Computed values

We ran optB88-vdW on InAl3P2As2 (space group P3m1) and found that its electron effective mass m* is 0.13 m₀.
We ran revPBE on SiGe (space group R-3m) and found that its electron effective mass m* is 0.21 m₀.
When Mo4Se7Te (space group Cm) (+2% axial strain along [001] at fixed cross-section) is calculated with rev-vdW-DF2 (remark: doubtful), the electron effective mass m* is 0.62 m₀.
When LaYAl2O6 (space group P-3m1) (in the unit cell of LaScAl2O6) is calculated with PBEsol, the electron effective mass m* is 0.41 m₀.